First-principles data

NaClF2 (10-10) [R-3m], film 8.6 angstroms in thickness by PBEsol => average nearest-neighbor distance ⟨d_NN⟩ 1.942 Å, height difference between the highest and lowest nuclei in the film 8.524 Å, closest atom–atom distance 1.783 Å